DFT results

At the RPA@PBEsol level, Nb2CoPd3 (C2) (remark: doubtful: it includes the strain energy of another functional's geometry) shows an energy of mixing from NbPd2 and NbCo2 in the Immm structure of 27.88 meV/atom.